Computed values

Task: estimate the RPBE//r2SCAN+rVV10 result for the reaction O-Sn(NMe2)2(OH)* + H2O → O-Sn(NMe2)(OH)2* + HNMe2 (co-reactant's ligand exchange; following O-H* + Sn(NMe2)4 → O-Sn(NMe2)3* + HNMe2 and then O-Sn(NMe2)3* + H2O → O-Sn(NMe2)2(OH)* + HNMe2; the grafted Sn is bonded to one O of the surface) on α-cristobalite SiO2(101) with 4.9 single silanols per nm² (1.63 nm² cell) (remark: r2SCAN+rVV10 missed its lab check on barriers).
Answer: energy barrier relative to the adsorbed reactants 0.65 eV, ΔE‡ relative to separated reactants 0.21 eV, reverse activation energy relative to the adsorbed products 1.07 eV and overall barrier height including desorption, max(Ej − Ei) over all states i and later states j 0.65 eV

Task: estimate the HSE06 hybrid DFT result for C on O's site next to W on Hf's site in monoclinic HfO2 (P21/c) (charge -2, spin 1, on the O site with 4 Hf at a mean 2.20 Å, about C1 symmetry, nucleus: O with 3 Hf at 2.10 to 2.23 Å and 1 W at 2.17 Å, 2.17 Å from the atom with the most spin).
Answer: ¹⁷O principal hyperfine coupling constant (smallest in magnitude) -0.85 MHz, principal component of A(¹⁷O) with the second-largest magnitude 2.63 MHz, oxygen-17 hyperfine interaction tensor eigenvalue farthest from zero -6.06 MHz and core contribution to the ¹⁷O Fermi contact term 1.24 MHz

Task: estimate the PBEsol on HSE06 geometries result for an indium substitutional on gallium next to a magnesium substitutional on gallium in β-Ga2O3 (C2/m, No. 12) (charge 0, spin 1/2, on the Ga site with 6 O at a mean 2.00 Å and the Ga site with 6 O at a mean 2.00 Å, about C1 symmetry, nucleus: Ga with 6 O at 1.93 to 2.09 Å, 2.09 Å from the atom with the most spin) (remark: the isotropic part lacks core polarization).
Answer: ⁶⁹Ga isotropic hyperfine coupling -39.0 MHz and ⁶⁹Ga anisotropic hyperfine parameter b (A∥ = a + 2b) 0.34 MHz

Task: estimate the rev-vdW-DF2 result for O* on Rh(211) with 3.7 pre-adsorbed CHC* per nm² (cell cross-section 1.07 nm^2).
Answer: closest O(ads)–Rh(surf) contact 1.98 Å

Task: estimate the r2SCAN meta-GGA result for crystalline Si3Ge (P-4m2) with 7.5×10²⁰ cm⁻³ of Tl impurities at 2.08% Si-site occupancy (ordered-alloy crystal, periodically repeated neutral dopant, C2v site next to 2 Si and 2 Ge, fixed undoped r2SCAN cell) (remark: not checked against measurements; another form is close in energy, and other methods may prefer it).
Answer: average Tl nearest-neighbor distance 2.565 Å, shortest nearest-neighbour bond length at the thallium atom 2.531 Å, length of the longest bond between thallium and its nearest neighbours 2.599 Å, off-centre displacement of thallium 0.05 Å, mean nearest-neighbour distance at the substitution site in the pristine host 2.379 Å and mean stress-free linear lattice strain 0.322 %

Task: estimate the r2SCAN on HSE06 geometries result for a chlorine substitutional on oxygen next to a zinc substitutional on aluminum in alpha-Al2O3 (R-3c, No. 167) (charge +1, spin 1/2, about C1 symmetry, nucleus: O with 4 Al at 1.88 to 2.05 Å, 2.39 Å from the atom with the most spin).
Answer: oxygen-17 quadrupole coupling constant (QCC) -1.54 MHz and site spin magnetisation (Voronoi-cell integration) 0.198 electrons

Task: estimate the r2SCAN on HSE06 geometries result for an arsenic substitutional on nitrogen next to an iron substitutional on gallium in α-GaN (charge -1, spin 2, about C1 symmetry, nucleus: As with 3 Ga at 2.26 Å and 1 Fe at 2.31 Å, part of the defect, 2.31 Å from the atom with the most spin).
Answer: eQV_zz/h at the ⁷⁵As nucleus -30.8 MHz and site spin magnetisation (Voronoi-cell integration) 0.070 electrons

Q: What does GGA-PBEsol give for aluminum atoms randomly occupying niobium lattice sites in cubic Nb3Al (Pm-3n, No. 223) (defect-to-lattice-site ratio 6.2:100, corresponding to 8% of the niobium positions)?
A: The DOS at EF is 1.1 states/(eV atom).

Task: estimate the result of a mean-field microkinetic model on optB88-vdW//rev-vdW-DF2 (worse than guessing on published processes) for thermal ALD of Ru on Ru(10-11) from Ru(PhEt)(chd), then H2O (doses: 10 Pa for 2 s then 100 Pa for 10 s, with 5 s purges, PhEt: ethylbenzene, chd: 1,3-cyclohexadiene) (remark: this model missed its lab check; the model has no sink for the precursor's carbon, so any that stays limits growth; no sign that the precursor is stable).
Answer: upper temperature limit of the ALD window (scanned from 50 to 400 °C) 400 °C

Q: What does rev-vdW-DF2 give for the band of the W-F stretch of F bonded to W (the highest in wavenumber of 3 such; one mode per cell) at the reacting site before the step O-WF5* + H2O → O-WF4(OH)* + HF (earlier: WF6 binds at O-H and loses F as HF) on amorphous InGaZnO4 with a surface OH density of 6.9 nm⁻² (supercell cross-section 1.2 nm²) (remark: such values missed their lab check in r2SCAN+rVV10; one small patch, and a learned potential made the glass)?
A: The harm. freq. is 648 cm^-1.

Q: What does HSE06 hybrid DFT give for an osmium substitutional on silicon in beta-Si3N4 (P6_3/m, No. 176) (charge -1, spin 1/2, about Cs symmetry, nucleus: Os with 5 N at 1.89 to 2.46 Å, part of the defect and with the most spin) (remark: transition-metal guests' couplings missed their lab check; much of the isotropic part may be the PAW potential's error; the PAW potential made test molecules' isotropic parts too large; the orbital term is left out, and may be large; the isotropic part lacks core polarization; in a test radical the isotropic part was over 25% off the all-electron value)?
A: The isotropic hyperfine interaction constant for the osmium-189 nucleus is -144 MHz.

Q: What does LDA on r2SCAN+rVV10 geometries give for a free-standing wurtzite (P6_3mc) ZnO(0001) slab with 7 cation layers (2×2 cell, with 2 × (OH⁻ added on the positive face and H⁺ added on the negative face), doped with 1 Ga for Zn and 1 N for O per 36 Å² cell, dopants in the outermost cation layer at the polarization's negative face) (remark: not checked against measurements)?
A: The solution energy (taking up β-Ga2O3 and NH3 and giving off wurtzite ZnO and H2O) is 0.166 eV per Ga.

Q: What does RPBE//r2SCAN+rVV10 give for the etch step ClF3(g) → ClF (near the surface, with no covalent bond to it) + 2 F (each on 2 Zr), with the surface's O-Zr and O-O formed (ClF3 breaking its Cl-F bond) on ZrO2(001) (monoclinic phase, bare surface) (1.07 nm^2 surface supercell) (remark: not checked against measurements; other bonds change too; the surface is metastable, as it has a lower form)?
A: The energy of reaction, separated reactants to product is -2.81 eV.

Task: estimate the r2SCAN with a full core hole result for an O atom (neighbours Zn at 1.80 Å (which has 3 O), Ga at 1.89 Å (4 O), Zn at 1.99 Å (5 O), Zn at 2.16 Å (4 O); 3.59 Å from the defect) at an O vacancy (charge +2; the missing O was bonded to 1 Ga and 3 Zn; nearest metals Zn at 2.5 Å, Zn at 2.7 Å, Zn at 2.8 Å, Zn at 2.9 Å and Ga at 3.0 Å) in a-GaZnO (Ga:Zn = 1:2) (remark: such values missed their lab check; a learned potential made the glass; includes a lasting rearrangement of the glass).
Answer: O K-edge XAS onset shift vs. the same atom in the defect-free structure 0.13 eV and O K-edge XANES centroid shift (same atom, with defect minus without) 0.11 eV

Q: What does r2SCAN with HSE06 band edges give for Ba on Hf's site in HfZrO4 (Cmmm) (with the pure elements as reservoirs) (remark: not converged with the cell's size; not checked against measurements)?
A: The E_form (EF at midgap) is 5.98 eV and the favoured charge state with the Fermi energy at the middle of the band gap is -2 e.

Q: What does r2SCAN meta-GGA give for a tungsten substitutional on gallium in cubic GaAs (energetically preferred configuration in each charge state)?
A: The elastic dipole P at charge -1, Fermi level at the valence band maximum, with Pij = P δij (positive for expansion of the host) is 1.3 eV.

Task: estimate the BEEF-vdW on rev-vdW-DF2 geometries result for an ordered monolayer of the carboxylic acid C7HF5O2 (R-COOH → RCOO* + ½ H2, R = pentafluorophenyl) on (110) face of bare tungsten (packing density 4.04 molecules/nm², 2 per supercell) (remark: not checked against measurements).
Answer: grafting energy per molecule from the vapour onto the ungrafted surface (favourable when negative) -2.29 eV and φ (uncoated substrate) 5.05 eV

Task: estimate the r2SCAN+rVV10//rev-vdW-DF2 result for CH3CH(CH3)OH(ads) → CH3CH(CH3)O(ads) + H(ads) on MeCp-covered Ir(111) (1.9 MeCp/nm²) (cell cross-section 1.61 nm^2) (remark: the same calculation in rev-vdW-DF2 missed its lab check on clean surfaces' barriers; it binds differently on the clean surface; the clean surface's cell may differ in width).
Answer: ΔEa,app (covered − clean), with gas-phase reference states 0.13 eV

Task: estimate the DD-PBE0 on HSE06 geometries result for a sulfur substitutional on nitrogen next to the nitrogen vacancy in cubic BN (F-43m, No. 216) (charge +1, spin 1/2, about Cs symmetry, nucleus: B with 3 N at 1.50 to 1.55 Å, with the most spin, mean of 2 alike) (remark: a lower, rearranged state exists).
Answer: ¹¹B isotropic HFCC 97.9 MHz, axial part b of the boron-11 hyperfine tensor (where A∥ = a + 2b) 16.9 MHz, ¹¹B quadrupolar coupling constant CQ 1.76 MHz and site spin magnetisation (Voronoi-cell integration) 0.248 electrons

Task: estimate the r2SCAN with a full core hole result for an O atom (neighbours In at 2.13 Å (which has 6 O), In at 2.14 Å (5 O), In at 2.16 Å (6 O)) in a-InGaO (In:Ga = 1:1) (quenched structure 5, no defects, broadening of 1 eV, energy axis shifted so the ZnO peak matches experiment) (remark: such values missed their lab check; a learned potential made the glass).
Answer: onset energy of the oxygen K-edge NEXAFS spectrum at the 0.25 Mb level 531.38 eV, centroid energy of the O K-edge absorption spectrum between 528 and 548 eV 538.14 eV, X-ray absorption peak energy Ep (O K edge, 1st of 3 peaks) 533.2 eV, E_peak (O K-edge XAS, 2nd of 3 peaks) 538.3 eV and O K-edge photoabsorption peak location (no. 3 of 3) 540.4 eV